## RbNiPuS₃ (No. 63)
r2SCAN results
other spins edge below the valence band top: 0.48 eV
other spins edge above the conduction band bottom: 1.36 eV

## Gd₁₁Y₅O₂₄ (No. 5)
r2SCAN results
other spins edge below the valence band top: 0.02 eV
other spins edge above the conduction band bottom: 0.02 eV

## V₃O₇ (trivanadium heptoxide) (No. 15)
r2SCAN+U results
other spins edge below the valence band top: 1.20 eV
other spins edge above the conduction band bottom: 0.32 eV

## Cs₄Pu₃O₁₀ (No. 2)
r2SCAN+U results
other spins edge below the valence band top: 0.99 eV
other spins edge above the conduction band bottom: 0.57 eV

## BaCaTiF₇ (No. 14)
r2SCAN+U results
other spins edge below the valence band top: 3.83 eV
other spins edge above the conduction band bottom: 0.64 eV

## Na₂NpO₃ (No. 12)
r2SCAN+U results
other spins edge below the valence band top: 1.88 eV
other spins edge above the conduction band bottom: 0.50 eV

## MnTi(PO₄)₂ (No. 146)
r2SCAN+U results
other spins edge below the valence band top: 1.27 eV
other spins edge above the conduction band bottom: 0.00 eV

## RbLi₂CeBr₆ (No. 148)
r2SCAN+U results
other spins edge below the valence band top: 1.46 eV
other spins edge above the conduction band bottom: 0.85 eV

## K₃MnO₄ (potassium hypomanganate) (No. 198)
r2SCAN+U results
other spins edge below the valence band top: 1.24 eV
other spins edge above the conduction band bottom: 0.70 eV

## KVP₂O₇ (No. 14)
r2SCAN+U results
other spins edge below the valence band top: 1.74 eV
other spins edge above the conduction band bottom: 1.28 eV

## Ca₂CrTiO₆ (No. 14)
r2SCAN+U results
other spins edge below the valence band top: 0.81 eV
other spins edge above the conduction band bottom: 1.16 eV

## Ca₂V(HPO₄)₂(PO₄)·H₂O (No. 15)
r2SCAN+U results
other spins edge below the valence band top: 1.46 eV
other spins edge above the conduction band bottom: 1.24 eV

## C₁₄H₁₄Cl₂CuN₂O₂ (No. 2)
r2SCAN+rVV10 results
other spins edge below the valence band top: 0.04 eV
other spins edge above the conduction band bottom: 0.33 eV

## Er₆CoBr₁₀ (No. 2)
r2SCAN+rVV10 results
other spins edge below the valence band top: 0.13 eV
other spins edge above the conduction band bottom: 0.80 eV

## Na2U(PO4)2 (P-3)
r2SCAN+U results
other spins edge below the valence band top: 1.62 eV
other spins edge above the conduction band bottom: 0.80 eV

## Co₂(OH)₃Cl (cobalt hydroxychloride) (No. 12)
r2SCAN+U results
other spins edge below the valence band top: 0.40 eV
other spins edge above the conduction band bottom: 0.01 eV

## KCaTiCl₆ (No. 15)
r2SCAN+U+rVV10 results
other spins edge below the valence band top: 1.82 eV
other spins edge above the conduction band bottom: 0.64 eV

## GaVF₆ (No. 148)
r2SCAN+U results
other spins edge below the valence band top: 3.28 eV
other spins edge above the conduction band bottom: 1.29 eV

## CsCaPuBr₆ (No. 163)
r2SCAN+U results
other spins edge below the valence band top: 1.20 eV
other spins edge above the conduction band bottom: 1.71 eV

## Mg₃₀ZnCrO₃₂ (No. 123)
r2SCAN+U results
other spins edge below the valence band top: 3.31 eV
other spins edge above the conduction band bottom: 0.12 eV

## Li₂RhF₆ (lithium hexafluororhodate(IV)) (No. 136)
r2SCAN results
other spins edge below the valence band top: 0.36 eV
other spins edge above the conduction band bottom: 2.26 eV

## MnAlTeO₆ (No. 15)
r2SCAN+U results
other spins edge below the valence band top: 0.34 eV
other spins edge above the conduction band bottom: 1.97 eV

## K₂PuCl₅ (No. 62)
r2SCAN+U results
other spins edge below the valence band top: 1.43 eV
other spins edge above the conduction band bottom: 1.63 eV

## MnCrTiO₆ (No. 102)
r2SCAN+U results
other spins edge below the valence band top: 0.29 eV
other spins edge above the conduction band bottom: 1.56 eV

## K₃Sc₃PaS₈ (No. 166)
r2SCAN+rVV10 results
other spins edge below the valence band top: 2.15 eV
other spins edge above the conduction band bottom: 0.08 eV

## Rb₃CePm₂Se₆ (No. 12)
r2SCAN+rVV10 results
other spins edge below the valence band top: 1.43 eV
other spins edge above the conduction band bottom: 0.05 eV

## RbCoIrCl₆ (No. 5)
r2SCAN+U+rVV10 results
other spins edge below the valence band top: 0.02 eV
other spins edge above the conduction band bottom: 0.30 eV

## Cr2VO5 (I41/amd)
r2SCAN+U results
other spins edge below the valence band top: 2.62 eV
other spins edge above the conduction band bottom: 0.53 eV

## YCr₄Cm₃O₁₂ (No. 6)
r2SCAN+U results
other spins edge below the valence band top: 0.07 eV
other spins edge above the conduction band bottom: 0.02 eV

## PbIn2UBr8 (P-1)
r2SCAN+U results
other spins edge below the valence band top: 0.03 eV
other spins edge above the conduction band bottom: 0.99 eV

## Fr₂EuBr₄ (No. 139)
r2SCAN+rVV10 results
other spins edge below the valence band top: 3.78 eV
other spins edge above the conduction band bottom: 0.05 eV

## Rb₃La₂UTe₆ (No. 12)
r2SCAN+rVV10 results
other spins edge below the valence band top: 1.39 eV
other spins edge above the conduction band bottom: 0.13 eV